Computed values

dimer-reconstructed Si(100)-(2×1) surface with each dimer atom capped by one Br, etch step (*Si)2SiBr2 → the surface without it + SiBr2(g) (SiBr2 leaving; once the site has reacted with 1 Br2), surface area of 1.18 nm² per cell by RPBE//r2SCAN+rVV10 (remark: not checked against measurements; includes the strain of a crowded layer; one ligand starts as a bridge to another atom; other bonds change too) => reaction energy with the products still adsorbed -1.10 eV
a Ga vacancy near the interface of SiO2 on GaN(1-100), 6.2 Å into the GaN from interface 2, at a site bonded to 4 N, Fermi level at the VBM of GaN, against α-Ga by HSE (remark: one site in one model; a hybrid's energy for a metal is a doubtful reference; not checked against measurements) => formation energy of the defect with charge q = 0 7.85 eV, formation energy of the defect with charge q = -1 9.26 eV, formation energy of the defect with charge q = -2 11.21 eV, formation energy of the defect with charge q = -3 13.62 eV
gaseous In(CH2tBu)Cl2, name: dichloro(neopentyl)indium by G0W0@ωB97X-D3(BJ)//ωB97X-D3(BJ) (remark: not checked against measurements) => electron binding energy of occupied level 2, numbered downward from the highest with degenerate levels taken together 11.2 eV, electron binding energy of occupied level 3, numbered downward from the highest with degenerate levels taken together 11.7 eV, electron binding energy of occupied level 4, numbered downward from the highest with degenerate levels taken together 11.9 eV, electron binding energy of occupied level 5, numbered downward from the highest with degenerate levels taken together 12.1 eV, electron binding energy of occupied level 6, numbered downward from the highest with degenerate levels taken together 12.5 eV, electron binding energy of occupied level 7, numbered downward from the highest with degenerate levels taken together 13.6 eV
arsenic on the gallium site near the HfO<sub>2</sub>/GaAs(110) interface, 7.1 Å deep in GaAs at the lower interface 2, GaAs(110)/HfO<sub>2</sub>, 4 As neighbours by HSE (remark: one site in one model; this method missed its lab check) => position of the vertical +1 → 0 level above the top of the valence band of GaAs 0.91 eV, reorganisation energy released in charge state 0 after vertical charge transition from +1 0.16 eV, position of the vertical 0 → +1 level above the top of the valence band of GaAs 0.59 eV, reorganisation energy released in charge state +1 after vertical charge transition from 0 0.16 eV, ΔQ (+1/0) 2.0 amu^½ Å
amorphous mixed oxide of indium, gallium and zinc in the atomic proportions 1:4:1, O atom (of a hydroxyl; neighbours Zn at 1.90 Å (which has 4 O), Zn at 1.95 Å (4 O), Ga at 2.26 Å (5 O); H at 1.005 Å; 1.01 Å from the defect) at interstitial H (charge +1; as a hydroxyl; nearest metals Ga at 2.3 Å, Zn at 2.4 Å, Zn at 2.4 Å, Ga at 2.7 Å and Ga at 3.0 Å) by HSE06 on r2SCAN geometries (remark: such values missed their lab check; a learned potential made the glass) => ¹⁷O quadrupolar coupling constant C_Q -4.13 MHz, EFG tensor asymmetry 0.56
pre-reaction complex of the gas-phase ligand exchange NbH<sub>3</sub>F<sub>2</sub> + AlH<sub>3</sub> → NbH<sub>4</sub>F + AlH<sub>2</sub>F, multiplicity: singlet by ωB97X-D3(BJ) => scissile Nb–F bond distance 1.86 angstrom, Nb-F Mayer bond order (bond broken by the reaction) 0.96, scissile Al–H bond distance 1.70 angstrom, Al-H Mayer bond order (bond broken by the reaction) 0.45, niobium–hydrogen distance for the bond that the reaction forms 1.90 angstrom, bond order (Mayer) of the Nb–H bond formed on going from reactants to products 0.49
zinc telluride, substitutional P impurity at the Zn site (P<sub>Zn</sub>), +1 charge state, 1 × 10²⁰ defects per cm³, excluding phonon scattering by free carriers by r2SCAN + T-matrix and Boltzmann transport (remark: this method missed its lab check on dopants that give free carriers; the defect's scattering is probably a little low) => κ<sub>L</sub> reduction at 300 K 59 %, excess thermal resistivity at 300 K 80 m K/kW
tetragonal SrTiO3 in I4/mcm, Cr on Ti's site, net spin 1 μB at charge +1 and 2 μB at charge 0 by HISS (remark: the carrier changes its orbital on the way; depends on the cell's size; may include a distortion of the host itself; from an extrapolated curve; such barriers missed their lab check, and real ones can be far lower) => classical activation energy for hole capture at charge 0, from the CC diagram 0.03 eV
OH-terminated amorphous HfO<sub>2</sub> (6.7 OH nm⁻²), surface Hf atom (bonded to 6 O, and to N of the adsorbate; 3.2 Å below the adsorbate-free surface's top heavy atom) beside intact adsorbed SiH2(NMe2)2, adsorption density 0.84 nm⁻² by PBEsol ΔSCF on r2SCAN+rVV10 geometries (remark: its lab check passed, but had no case like this; one small patch, and a learned potential made the glass; its calibration, in a metal, may not carry over; less sure for a transition metal in a compound) => Hf 4f7/2 BE (vs. E<sub>vac</sub> of the adsorbate-free surface, one-point calibration to experiment) 20.45 eV
low-cristobalite SiO<sub>2</sub> (101) facet terminated by single silanols at 4.9/nm², C atom (in C12H14O3Y; bonded to H, O and 2 C) of the adsorbed product of the step O-Y(MeCp)2* + O3 → O-Y(MeCp)(MeCpO3)* (earlier: Y(MeCp)3 binds at O-H and loses MeCp as MeCpH), adsorption density 0.61 nm⁻² by HSE06 ΔSCF on r2SCAN+rVV10 geometries (remark: not checked against measurements; the product may have lower forms) => core-level C 1s binding-energy shift (relative to C bonded to H, 2 C and Y in gaseous Y(MeCp)3, C-C 1.41 Å, C-Y 2.72 Å) 2.46 eV
cubic diamond (carbon), substitutional Mg complexed with a single vacancy (Mg<sub>C</sub>–Vac<sub>C</sub>), charge +1, spin 3/2, about C2h symmetry, nucleus: C with 4 C at 1.49 to 1.55 Å, 1.49 Å from the atom with the most spin, mean of 2 alike by DD-PBE0 on HSE06 geometries (remark: a state with opposed spins is lower; the ground state is unsure) => ¹³C Fermi contact term a -5.48 MHz, dipolar part of the ¹³C hyperfine interaction, (A∥ − A<sub>iso</sub>)/2 0.57 MHz, Voronoi atomic spin population ρ -0.002 electrons
P21/c monoclinic HfO<sub>2</sub> with cation-site Y (3.12%) and anion-site H (1.56%), cell and ions relaxed to zero stress, single Hf<sub>31</sub>YO<sub>63</sub>H SQS cell by r2SCAN+rVV10 => lattice parameter β of the monoclinic cell 99.3 °, volume per cation 34.41 Å3